Computed values

According to r2SCAN+rVV10, the reaction TiCl4 → TiCl3* + Cl* (dissociative adsorption) on bare Cu2O(111) (1.24 nm² supercell) (remark: other bonds change too; charges from the smooth valence density) has an atoms-in-molecules (Bader) charge on the reacting copper in the activated complex of 0.51 e, an atoms-in-molecules (Bader) charge on the reacting oxygen in the activated complex of -1.12 e, an atoms-in-molecules (Bader) charge on the reacting titanium in the activated complex of 1.98 e and an atoms-in-molecules (Bader) charge on the reacting chlorine in the activated complex of -0.58 e.